Simulation summary

formula	method	ΔE<sub>f</sub> [eV atom⁻¹]
hexagonal antiperovskite BiBa<sub>3</sub>N	AM05	-1.02